DFT results

* SrPtIn (#189), (101̄0) surface, film thickness 13.1 Å: LDA work function Φ 2.10 eV
* BaMg₂AgGa (#107), (100) surface, film thickness 9.3 Å: PBEsol work function Φ 3.17 eV
* BaPtAl₂ (#63), (001) surface, film thickness 7.3 Å: HSE06 work function Φ 3.29 eV
* Sc4IrCo2 (R-3m), (0001) surface, 14.2 Å film: optPBE-vdW work function Φ 3.03 eV